Simulation summary

## Pd (Fm-3m)
BEEF-vdW results
spin moment of palladium: 0.40 μ_B